DFT results

optB86b-vdW predicts that a 5-layer stack of WS2 in AbA BcB CbC BcB CaC stacking (sites lettered from the bottom, anions in capitals) (remark: not checked against measurements) has a mean on-site electrostatic potential of layer 2 with respect to that of layer 1 (layers labeled from the bottom) of -49.8 mV, a mean on-site electrostatic potential of layer 3 with respect to that of layer 2 (layers labeled from the bottom) of -0.7 mV, a mean on-site electrostatic potential of layer 4 with respect to that of layer 3 (layers labeled from the bottom) of 0.1 mV and a mean on-site electrostatic potential of layer 5 with respect to that of layer 4 (layers labeled from the bottom) of -63.8 mV.
HSE06 on r2SCAN+rVV10 geometries gives a 5-layer stack of WSe2 in AbA BaB AcA CaC AcA stacking (sites lettered from the bottom, anions in capitals) (remark: not checked against measurements) a mean on-site electrostatic potential of layer 2 with respect to that of layer 1 (layers labeled from the bottom) of 7.1 mV, a mean on-site electrostatic potential of layer 3 with respect to that of layer 2 (layers labeled from the bottom) of -44.4 mV, a mean on-site electrostatic potential of layer 4 with respect to that of layer 3 (layers labeled from the bottom) of -0.8 mV and a mean on-site electrostatic potential of layer 5 with respect to that of layer 4 (layers labeled from the bottom) of -7.5 mV.